Simulation summary

* α-cristobalite SiO2(101) with 4.9 single Si-OH groups per nm², reaction Mg-O-H* + Hf(NMe2)4 → Mg-O-Hf(NMe2)3* + HNMe2 (next cycle's ligand exchange; following O-H* + MgCp2 → O-Mg(C5H5)* + CpH and then O-Mg(C5H5)* + H2O → O-Mg(OH)* + CpH; the grafted Mg is bonded to two O and one OH of the surface), surface cell area 1.63 nm²: transition-state theory on HSE06-D3(BJ)//r2SCAN+rVV10 (remark: r2SCAN+rVV10 missed its lab check on barriers; a barrierless path may exist; a lower path may exist; other bonds change too; the products lie above the transition state; the reference surface relaxed to a lower form) log10 of the rate constant in s⁻¹ from the adsorbed state at 100 °C 5.1, log10 of the rate constant in s⁻¹ from the adsorbed state at 200 °C 6.7, log10 of the rate constant in s⁻¹ from the adsorbed state at 300 °C 7.7, log10 of the rate constant in s⁻¹ from the adsorbed state at 400 °C 8.4
* clean Si(001)-2x1, reaction Ge2H6(g) → Ge2H5* + H* (dissociative adsorption) at the two atoms of one dimer (bare Ge and bare Ge), surface cell area 2.36 nm²: transition-state theory on HSE06-D3(BJ)//r2SCAN+rVV10 (remark: r2SCAN+rVV10 missed its lab check on barriers; a barrierless path may exist) log10 of the rate constant in s⁻¹ from the adsorbed state at 800 °C 8.8, log10 of the rate constant in s⁻¹ from the adsorbed state at 1000 °C 9.3
* otherwise H-covered Si(001)-2×1, reaction Ge2H6(g) → Ge2H5* + H* (dissociative adsorption) at neighbouring atoms of two dimers in one row (bare Si and bare Si), 2.36 nm² cell: transition-state theory on HSE06-D3(BJ)//r2SCAN+rVV10 (remark: r2SCAN+rVV10 missed its lab check on barriers; the saddle may be that of another motion) log10 of the rate constant in s⁻¹ from the adsorbed state at 1000 °C 11.3
* NH2/NH-terminated β-Si3N4(0001) (6.0 and 6.0 nm⁻², respectively), etch step (*N)2(*NH)Si(NH2) + HF(g) + HF(g) → (*N)2(*NH)SiF + HF(g) + NH3(g) (HF replacing NH2, with a second HF as the proton's relay), surface unit cell of 1.50 nm²: transition-state theory on RPBE//r2SCAN+rVV10 (remark: r2SCAN+rVV10 missed its lab check on barriers; a higher saddle may lie on the way; the saddle covers only a later part of the step) log10 of the unimolecular rate constant in s⁻¹ at 25 °C, intermediate to transition state -10.3, log10 of the unimolecular rate constant in s⁻¹ at 250 °C, intermediate to transition state -0.4, log10 of the unimolecular rate constant in s⁻¹ at 600 °C, intermediate to transition state 4.9